formula	symmetry	system	functional	lowest of the three local vibrational mode energies of F (host atoms fixed) [meV]	energy quantum of the second-highest of the three localised fluorine vibrations with the host held fixed [meV]	highest of the three localised-mode energies of fluorine (frozen host) [meV]
trigonal tantalum carbide Ta2C	P-3m1	fluorine trapped by the carbon vacancy, F next to 6 Ta	DFT (r2SCAN)	29	29	30